* orthorhombic Gd₃AcV₄O₁₆ (space group #21): r2SCAN energy separation between the spin-up and spin-down valence band maxima 0.01 eV, E_CBM(opposite spin) − E_CBM 0.04 eV
* triclinic C₁₂H₁₈NiO₄ (space group #2): HSE06 theoretical band gap Eg 3.65 eV
* NiCuAu (space group C2/m): r2SCAN N_3d(EF) of Ni in states/(eV·Ni atom) 0.82, N_3d(EF) of Cu in states/(eV·Cu atom) 0.11, N_5d(EF) of Au in states/(eV·Au atom) 0.10
* Nb14WGe (space group Cmmm): r2SCAN interband contribution to ε2 at 0.5 eV 138, interband contribution to ε2 at 0.75 eV 71, interband contribution to ε2 at 1 eV 46, interband contribution to ε2 at 1.25 eV 34, interband contribution to ε2 at 1.5 eV 29, interband contribution to ε2 at 2 eV 23
* monoclinic FeRh₆Al (space group #12): r2SCAN average Fe Bader charge 0.74 e, average Rh Bader charge -0.46 e, average Al Bader charge 1.99 e
* tetragonal BaRhAgSb₂ (space group #129): r²SCAN+rVV10 modulus of elasticity in shear 34.9 GPa, E 91.1 GPa, ν 0.31, crystallographic density Dx 8.00 g/cm3, bulk modulus (K) 78.3 GPa, elastic anisotropy index Aᵁ 0.14
* orthorhombic MgPd₃Au₂ (space group #65): r2SCAN theoretical energy gap including spin-orbit interaction 0.00 eV
* orthorhombic Cs₂BeHfS₄ (space group #70): r²SCAN+rVV10 theoretical direct band gap with SOC 3.33 eV